Calculated properties

compound; space group; case; functional; remark; isotropic hyperfine interaction parameter for tantalum-181 [MHz]
o-hafnium(IV) oxide; Pca21; Si atom occupying a Hf lattice site adjacent to a Ta atom occupying a Hf lattice site, charge -2, spin 1/2, about C1 symmetry, nucleus: Ta with 7 O at 1.99 to 2.34 Å, part of the defect and with the most spin; hybrid DFT (HSE06); "transition-metal guests' couplings missed their lab check; much of the isotropic part may be the PAW potential's error; the PAW potential made test molecules' isotropic parts too large; the electron may be partly the host's own; the orbital term is left out, and may be large; the isotropic part lacks core polarization; in a test radical the isotropic part was over 25% off the all-electron value"; -483